- cadmium-doped 4H-SiC (P6_3mc) containing 3.0×10²¹ cm⁻³ of substitutional Cd_C (6.25% of that sublattice), periodically repeated neutral dopants, h site coordinated by 4 Si, r2SCAN lattice constants of the pristine host, site symmetry 3m, no SOC: TASK on r2SCAN geometries (remark: not checked against measurements; the structure may be peculiar to so small a cell; another form is close in energy, and other methods may prefer it) computed mean position of the lowest impurity band within the gap above E<sub>VBM</sub> 0.81 eV, computed bottom of the lowest impurity band in the gap, above the valence band edge 0.36 eV, computed upper edge of the lowest in-gap impurity band above the VBM 1.10 eV, filling of the first impurity band in the gap 100 %, Cd contribution to the lowest impurity band within the band gap 20 %, Cd-neighbor share of the lowest in-gap impurity band 30 %
- 3C polytype of SiC (F-43m) with titanium substituting for 6.25% of the carbon at a dopant density of 3.0×10²¹ cm⁻³, neutral impurities periodically arranged on sites of 3m symmetry, undoped crystal's r2SCAN cell dimensions, no spin-orbit interaction: TASK on r2SCAN geometries (remark: not checked against measurements; the valence band edge is ill-defined) computed mean position of the lowest impurity band within the gap above E<sub>VBM</sub> 1.01 eV, computed bottom of the lowest impurity band in the gap, above the valence band edge 0.85 eV, computed upper edge of the lowest in-gap impurity band above the VBM 1.24 eV, filling of the first impurity band in the gap 100 %, Ti contribution to the lowest impurity band within the band gap 44 %, Ti-neighbor share of the lowest in-gap impurity band 24 %